We ran EAM (force field) on trigonal AgCu (P3m1, trigonal) (-2.25% (11-20) biaxial strain, out-of-plane dimension fixed) and found that its strain-induced change in total energy is 15.30 meV atom⁻¹ and its average in-plane stress (σxx + σyy)/2 (tensile > 0) is -7.950 GPa. We ran PET-OMat-S (machine-learned potential) on trigonal Ga2PAs (P3m1, trigonal) ((10-10) biaxial strain, ε = -1%) and found that its strain-induced change in total energy is 2.051 meV atom⁻¹ and its average in-plane stress (σxx + σyy)/2 (tensile > 0) is -1.490 GPa. We ran rigid-ion Morse (force field) on monoclinic ZrTi2GeO8 (P2, monoclinic) (uniaxially strained by +3% along [010], zero transverse strain) and found that its strain-induced change in total energy is 11.12 meV atom⁻¹ and its uniaxial stress (tension positive) is 9.734 GPa. We ran SevenNet-l3i5 (machine-learned potential) on monoclinic Cu2SnS3 (Cm, monoclinic) (ε_[100] = +1%, uniaxial) and found that its strain-induced change in total energy is 0.347 meV atom⁻¹ and its uniaxial stress (tension positive) is 0.541 GPa.